Computed values

| crystal | space group | case | theory | result |
|---|---|---|---|---|
| ordered Ta0.5Nb0.5N | P-3m1 | - | r2SCAN+rVV10 | DOS within ~0.2 eV of EF 0.260 states/eV per atom; average Fermi velocity 4.412 10⁵ m/s |
| ScYSe | P4/nmm | same cell size and shape as YScTe | r2SCAN | DOS within ~0.2 eV of EF 0.953 states/eV per atom; Voigt–Reuss–Hill shear modulus 28.67 GPa; Young's modulus (Voigt–Reuss–Hill average) 68.29 GPa; single-crystal elastic constant C11 69.46 GPa; single-crystal elastic constant C12 30.09 GPa; single-crystal elastic constant C13 15.62 GPa |